1. orthorhombic lanthanum scandate, under uniaxial strain of +1.2% in the [010] direction: r²SCAN d_max from Sc to its first coordination shell 2.129 Å, mean transverse strain ε_trans -0.329 %
2. ScCoIr2B2 (Cccm): r²SCAN d_max from Sc to its first coordination shell 3.047 Å
3. Sc2InGaN4 (P2/m), +0.8% biaxial strain in the (001) plane: r²SCAN d_max from Sc to its first coordination shell 2.284 Å, perpendicular strain ε⊥ along the (001) normal -0.358 %
4. ScGa2AlN4 (Amm2), under uniaxial strain of +1.5% in the [100] direction: r²SCAN d_max from Sc to its first coordination shell 2.071 Å, mean transverse strain ε_trans -0.413 %
5. CrB-type ScSi (Cmcm): r²SCAN d_max from Sc to its first coordination shell 2.952 Å
6. Sc3In3Ga2N8 (P2/m), +2.4% biaxial strain in the (010) plane: r²SCAN d_max from Sc to its first coordination shell 2.334 Å, perpendicular strain ε⊥ along the (010) normal -1.276 %
7. ScO2 (P-1), +3% uniaxial strain along [001]: r²SCAN d_max from Sc to its first coordination shell 2.317 Å, mean transverse strain ε_trans -0.954 %
8. wolframite-type scandium tantalate, under uniaxial strain of -2% in the [010] direction: r²SCAN d_max from Sc to its first coordination shell 2.163 Å, mean transverse strain ε_trans 0.576 %
9. Y2ZrScP2 (Immm), (001) plane strained biaxially by -0.8%: r²SCAN d_max from Sc to its first coordination shell 2.835 Å, perpendicular strain ε⊥ along the (001) normal 0.487 %